DFT results

## diamond cubic Si (space group Fd-3m), Mg on Si's site, charge -1, spin 1/2, about C3v symmetry, nucleus: Si with 3 Si at 2.32 to 2.33 Å and 1 Mg at 2.66 Å, with the most spin
r2SCAN on HSE06 geometries results
site spin magnetisation (Voronoi-cell integration): 0.354 electrons

## interstitial O near the interface of amorphous HfO2 on amorphous SiO2, 0.7 Å into the amorphous SiO2 from interface 2, bonded to 1 Hf + 1 Si at charge 0, bonded to 2 Hf + 1 Si at charge -2
DFT-HSE06 results
remark: one site in one model; the defect moves or rebonds away from this site; its depth differs with its charge; this method missed its lab check
effective correlation energy U_eff at charge state -1: -0.52 eV

## complex of a Ga vacancy and 2 added H near the a-SiO2/a-InGaZnO4 interface, a-InGaZnO4 side of interface 1, d = 2.6 Å
TASK results
remark: one site in one model; one charge is only metastable; the glass itself may hold the carrier; includes a wider rearrangement of the stack; an unsure charge correction; the same calculation in HSE06 missed its lab check
defect level (+4/+1) above E_V of a-InGaZnO4: -0.35 eV

## amorphous InGaZnO4, Zn atom (bonded to 4 O; 2.44 Å from the defect) at interstitial H (charge -1; as a hydroxyl; nearest metals Zn at 2.4 Å, Zn at 2.4 Å, Zn at 2.5 Å, In at 2.7 Å and Ga at 2.8 Å)
DFT-r2SCAN results
remark: not checked against measurements; a learned potential made the glass; metals trap two of the electrons, and in HSE06 such forms are almost never as stable as charge +1; includes a lasting rearrangement of the glass; without the cell's charged background, about 0.2 eV higher per unit of positive charge; with the core hole its sign may differ
initial-state contribution to the Zn 1s binding energy shift from the average over Zn atoms in the defect-free film: 0.05 eV
defect-induced initial-state shift in the Zn 1s binding energy of the same atom: 0.10 eV

## the reaction Mo(CH3C(O)CHC(CH2)O)* → Mo* + CH3C(O)CHC(CH2)O* on Mo(111)
harmonic transition-state theory on RPBE//rev-vdW-DF2 results
remark: the barrier may be far too high, as the path may not begin at the reactant's lowest pose
log10 of the forward rate constant in s⁻¹ at 200 °C: 10.1
log10 of the forward rate constant in s⁻¹ at 300 °C: 10.7
log10 of the forward rate constant in s⁻¹ at 400 °C: 11.1
log10 of the reverse reaction rate per site in s⁻¹ at unit coverages and 300 °C: 10.3

## amorphous indium gallium oxide with an atomic In:Ga ratio of 3:1, O atom (bonded to 3 In; 2.87 Å from the defect) at interstitial H (charge +1; as a hydroxyl; nearest metals In at 2.5 Å, In at 2.7 Å, In at 2.7 Å, In at 2.9 Å and In at 3.0 Å)
DFT-r2SCAN results
remark: not checked against measurements; a learned potential made the glass; includes a lasting rearrangement of the glass; without the cell's charged background, about 0.2 eV higher per unit of positive charge; with the core hole its sign may differ
initial-state contribution to the O 1s binding energy shift from the average over O atoms in the defect-free film: 0.33 eV
defect-induced initial-state shift in the O 1s binding energy of the same atom: 0.23 eV

## Sr-doped polar orthorhombic HfO2 (Pca2₁) with Sr on 6.25% of cation sites and charge-compensating vacancies on 3.12% of O sites, (001) layer biaxially strained by +2%, one Hf30Sr2O62 quasirandom cell, no configurational averaging
DFT-r2SCAN results
remark: not checked against measurements
calculated bandgap (counting any defect levels): 4.07 eV

## gaseous Ti(OMe)2, name: dimethoxotitanium
binary-encounter-Bethe (BEB) theory on Hartree-Fock orbitals with an ωB97M-V threshold results
remark: not checked against measurements; Hartree-Fock's electronic state may differ from DFT's
total electron ionization (EI) cross-section maximum: 12.5 Å²
E(σ_max) for electron-impact ionization: 83 eV